Simulation summary

Calculations on the reaction N-H* + GeF4 → N-GeF3* + HF (first ligand exchange) on β-Si3N4(0001) surface with 6.0 NH2/nm² and 6.0 NH/nm² (in-plane supercell area of 1.50 nm²) with r²SCAN+rVV10 yield a d(Ge–N) of the new bond in the product of 1.76 angstrom.